SG4 gives Zr2InS4 (space group P2/m, #10) an E_form of -1.31 eV atom⁻¹.

DFT (LDA) gives In2Ga2AlN5 (space group R3m, #160) an E_form of -0.66 eV atom⁻¹.

hybrid DFT (HSE06) predicts that NaICl (space group P1, #1) has an E_form of -1.16 eV atom⁻¹.

DFT (PBEsol) gives Al4N3P (space group Pmm2) an E_form of -1.05 eV atom⁻¹.

DFT (PBEsol) gives NaHfZrN3 (space group C2/m, #12) an E_form of -1.50 eV atom⁻¹.

DFT (PBEsol) predicts that YSeF (space group P63/mmc) has an E_form of -2.89 eV atom⁻¹.

r2SCAN+D3(BJ)-ATM gives Hf2GaO (space group R3m, #160) an E_form of -1.44 eV atom⁻¹.

hybrid DFT (HSE06) predicts that Ge8SSe3Te4 (space group R-3m, #166) (remark: doubtful: it includes the strain energy of another functional's geometry) has an E_form of -0.07 eV atom⁻¹.

PET-OMAD-S (machine-learned potential) gives ZrSi3CGe3 (space group Amm2, #38) an E_form of 0.13 eV atom⁻¹.

RPA@r2SCAN gives LiAl2 (space group Fm-3m, #225) an E_form of 0.16 eV atom⁻¹.

hybrid DFT (HSE06) predicts that KO3At (space group R3c, #161) has an E_form of -0.92 eV atom⁻¹.

hybrid DFT (HSE06) gives RbK4AuSb2 (space group R-3m) an E_form of -0.53 eV atom⁻¹.

DFT (PBEsol) gives NbPtMo2Se8 (space group Pmm2, #25) (remark: doubtful: it includes the strain energy of another functional's geometry) an E_form of -0.49 eV atom⁻¹.

PET-MAD-S 1.6 (machine-learned potential) gives TaRuPtPd (space group Pmmm, #47) an E_form of -0.48 eV atom⁻¹.

DFT (LDA) gives Co3Al2Ge2 (space group Immm, #71) (remark: doubtful: it includes the strain energy of another functional's geometry) an E_form of -0.46 eV atom⁻¹.

DFT (r2SCAN) gives Cd2Zn3O5 (space group R3m, #160) an E_form of -1.39 eV atom⁻¹.